Simulation summary

Q: What does r2SCAN meta-GGA give for Ta2Co2AlAs (Ama2, #40)?
A: The directionally averaged hole effective mass (harmonic mean) is 0.551 m_0 and the total energy with respect to the I-42d-ordered phase is 7.137 meV atom⁻¹.

Task: estimate the GGA-PBEsol result for Ba4PtSeI2 (P2/m).
Answer: mean atomic volume 38.1 Å3/atom